{"compound": "Sr2PtAl", "space_group": "R3m", "method": "OFR2", "computed electronic band gap [eV]": 0.0}
{"compound": "GaInS2", "space_group": "R3m", "method": "HSE06", "computed electronic band gap [eV]": 1.2}